Q: What does r2SCAN+rVV10 give for monoclinic Cs$_3$KNp$_2$Te$_6$ in C2/m?
A: The average Bader volume of Cs is 41.1 Å^3, the average Bader volume of K is 21.6 Å^3, the average Bader volume of Np is 23.0 Å^3 and the average Bader volume of Te is 51.2 Å^3.

Task: estimate the r2SCAN+rVV10 result for rhombohedral NaPb$_2$InCl$_6$ in R3.
Answer: average Bader volume of Na 9.9 Å^3, average Bader volume of Pb 25.6 Å^3, average Bader volume of In 31.4 Å^3 and average Bader volume of Cl 32.7 Å^3

Task: estimate the r2SCAN+U result for TlCrO3 in Pnma.
Answer: average Bader volume of Tl 14.7 Å^3, average Bader volume of Cr 7.5 Å^3 and average Bader volume of O 11.1 Å^3

Task: estimate the DFT-r2SCAN result for Zr2NiIr2CuAl2 in P-4m2.
Answer: average Bader volume of Zr 12.3 Å^3, average Bader volume of Ni 14.8 Å^3, average Bader volume of Ir 26.8 Å^3, average Bader volume of Cu 14.6 Å^3 and average Bader volume of Al 7.6 Å^3

Q: What does DFT-r2SCAN give for rhombohedral Ba$_3$Pd$_7$Ga$_2$ in R$\bar{3}$m?
A: The average Bader volume of Ba is 24.2 Å^3, the average Bader volume of Pd is 21.1 Å^3 and the average Bader volume of Ga is 13.7 Å^3.

Q: What does DFT-r2SCAN give for orthorhombic MgTa$_5$Ir$_6$ in Immm?
A: The average Bader volume of Mg is 4.6 Å^3, the average Bader volume of Ta is 12.7 Å^3 and the average Bader volume of Ir is 20.0 Å^3.

Task: estimate the DFT-r2SCAN result for tetragonal Ta$_3$Nb$_2$Fe$_2$ in I4/mmm.
Answer: average Bader volume of Ta 16.4 Å^3, average Bader volume of Nb 16.5 Å^3 and average Bader volume of Fe 14.7 Å^3

Task: estimate the r2SCAN+U+rVV10 result for monoclinic MnICl$_3$ in P2$_1$/c.
Answer: average Bader volume of Mn 10.0 Å^3, average Bader volume of I 43.0 Å^3 and average Bader volume of Cl 27.9 Å^3